formula & case & theory & remark & result \\
\hline
the product complex of the gas-phase ligand exchange Pt(CH3)3Cp + AlH3 → PtH(CH3)3 + AlH2Cp & singlet & ωB97X-D3(BJ) & - & bond order (Mayer) of the additional C···Al bonding interaction between the reactants 0.82; overall charge on the first reactant's atoms by Hirshfeld (stockholder) partitioning -0.05 e \\
elementary step cyclo[C(CH$_2$)CCHCHCH]* → cyclo[C(CH)CCHCHCH]* + H* over Si-terminated PtSi(011) (lattice parameters b < a < c) & - & r2SCAN+rVV10//rev-vdW-DF2 & the same calculation in rev-vdW-DF2 missed its lab check & reaction barrier measured from the adsorbed reactant 1.38 eV \\
amorphous InGaZnO4 (cooled at 3 K/ps) & O atom (bonded to 1 In, 2 Ga and 1 Zn; 2.82 Å from the defect) at an O vacancy (charge 0; the missing O was bonded to 1 In, 1 Ga and 1 Zn; nearest metals Ga at 1.5 Å, Zn at 1.8 Å, In at 1.8 Å, In at 3.4 Å and Zn at 3.4 Å) & r2SCAN & not checked against measurements; a learned potential made the glass; with the core hole its sign may differ & O 1s BE shift (initial state only) vs. mean O BE of the defect-free film -0.10 eV; O 1s binding energy shift in the initial-state approximation, relative to the same atom without the defect -0.08 eV \\
reaction Ni(iPr-amd)2* → Ni(iPr-amd)* + iPr-amd* on Ni/Si-terminated NiSi(111) & iPr-amd: N,N'-diisopropylacetamidinate & r2SCAN+rVV10//rev-vdW-DF2 & the same calculation in rev-vdW-DF2 missed its lab check; the barrier may be far too high, as the path may not begin at the reactant's lowest pose & reaction barrier measured from the adsorbed reactant 0.96 eV; apparent activation energy relative to the gas-phase reactant -2.92 eV \\